Simulation summary

We ran harmonic transition-state theory on RPBE//rev-vdW-DF2 on the reaction SiH3Cl* → SiH3* + Cl* on Si-terminated PtSi(011) (axes b < a < c) precovered with 5.1 F per nm² (1.58 nm² cell) and found that its decadic logarithm of the reactive sticking coefficient at 300 °C in the absence of blocking by the layer is -23.5.
We ran harmonic transition-state theory on RPBE//rev-vdW-DF2 on splitting of RhCl(CO)2* into RhCl(CO)* and CO* on the (211) face of rhodium with preadsorbed oxygen at 7.5 × 10¹⁴ cm⁻² (lateral cell area: 1.07 nm²) (remark: the barrier may be too high, as the path starts above the reactants' lowest state; the layer rearranges into a higher form than its reference, and a lower one may exist; may be too fast, as any rise to the separated fragments isn't counted) and found that its decadic logarithm of the reactive sticking coefficient at 300 °C in the absence of blocking by the layer is -2.3.
When the reaction SiH3N(CH3)2* → SiH2N(CH3)2* + H* on Si-terminated CoSi2(111) precovered with 3.4 acac per nm² (1.49 nm² cell, acac: acetylacetonate) is calculated with harmonic transition-state theory on optB88-vdW//rev-vdW-DF2 (remark: the same calculation in rev-vdW-DF2 missed its lab check on clean surfaces' barriers; the layer has a lower arrangement that the search missed; the surface itself rearranges; counts from the reactant's rearranged layer; the top may be too high, as its layer is in a higher form than the reactant's; may be too fast, as any rise to the separated fragments isn't counted), the decadic logarithm of the reactive sticking coefficient at 300 °C in the absence of blocking by the layer is -12.7.
When bond cleavage in H2O* to yield OH* and H* on Ir(211) with an acetylacetonate adlayer of 1.6 ligands nm⁻² (1.82 nm² cell, acac: acetylacetonate) is calculated with harmonic transition-state theory on RPBE//rev-vdW-DF2 (remark: the layer has a lower arrangement that the search missed; counts from the reactant's rearranged layer; the top may be too high, as its layer is in a higher form than the reactant's; the search may have missed a lower arrangement of the layer; any barrier to entering the layer is left out), the decadic logarithm of the reactive sticking coefficient at 300 °C in the absence of blocking by the layer is -8.4.
We ran harmonic transition-state theory on optB88-vdW//rev-vdW-DF2 on the elementary step WO2Cl2* → WOCl2* + O* on the Si termination of tetragonal WSi2(112) at 5.6 nm⁻² I precoverage (lateral cell area: 1.24 nm²) (remark: the same calculation in rev-vdW-DF2 missed its lab check on clean surfaces' barriers; the surface itself rearranges; counts from the reactant's rearranged layer; the top may be too high, as its layer is in a higher form than the reactant's; may include a further rebuilding of the surface; may be too fast, as any rise to the separated fragments isn't counted) and found that its decadic logarithm of the reactive sticking coefficient at 300 °C in the absence of blocking by the layer is -1.8.
We ran harmonic transition-state theory on optB88-vdW//rev-vdW-DF2 on CH3CH2OH* dissociation to CH2CH2OH* + H* on CO/Ru(0001) with 9.8 CO species/nm² (lateral cell area: 1.02 nm²) (remark: the same calculation in rev-vdW-DF2 missed its lab check on clean surfaces' barriers; any barrier to entering the layer is left out) and found that its decadic logarithm of the reactive sticking coefficient at 300 °C in the absence of blocking by the layer is -5.2.
We ran harmonic transition-state theory on RPBE//rev-vdW-DF2 on the reaction Ti(CH3)2Cp2* → Ti(CH2)(CH3)Cp2* + H* on Si-terminated C54-TiSi2(111) precovered with 3.9 N(CH3)2 per nm² (lateral cell area: 1.82 nm²) (remark: the barrier may be too high, as the path starts above the reactants' lowest state; the layer rearranges into a higher form than its reference, and a lower one may exist; the search may have missed a lower arrangement of the layer; only an estimate, as no saddle converged; may be too fast, as any rise to the separated fragments isn't counted) and found that its decadic logarithm of the reactive sticking coefficient at 300 °C in the absence of blocking by the layer is -43.8.
When the elementary step SiH4* → SiH3* + H* on the Si termination of tetragonal MoSi2(112) at 4.8 nm⁻² Cl precoverage (lateral cell area: 1.24 nm²) is calculated with harmonic transition-state theory on rev-vdW-DF2 (remark: this method missed its lab check on clean surfaces' barriers; the saddle has no imaginary mode on a rigid slab; any barrier to entering the layer is left out), the decadic logarithm of the reactive sticking coefficient at 300 °C in the absence of blocking by the layer is -3.5.